{"compound": "zinc-blende gallium phosphide", "system": "O atom occupying a P lattice site next to interstitial H, charge +1, spin 1/2, about Cs symmetry, nucleus: P with 4 Ga at 2.34 to 2.36 Å, 2.34 Å from the atom with the most spin", "method": "HSE06", "remark": "this charge is never the stable one; the isotropic part lacks core polarization", "³¹P principal hyperfine coupling constant (smallest in magnitude) [MHz]": 30.3, "intermediate-magnitude principal value of the ³¹P hyperfine tensor [MHz]": 33.4, "³¹P A-tensor principal component of greatest magnitude [MHz]": 69.6}
{"compound": "zinc-blende indium phosphide", "system": "P-on-In antisite defect next to a Si atom occupying an In lattice site, charge +2, spin 1/2, about Cs symmetry, nucleus: P with 1 Si at 2.29 Å and 3 In at 2.62 Å, 3.78 Å from the atom with the most spin", "method": "HSE06", "remark": "the isotropic part lacks core polarization", "³¹P principal hyperfine coupling constant (smallest in magnitude) [MHz]": 52.4, "intermediate-magnitude principal value of the ³¹P hyperfine tensor [MHz]": 54.9, "³¹P A-tensor principal component of greatest magnitude [MHz]": 84.5}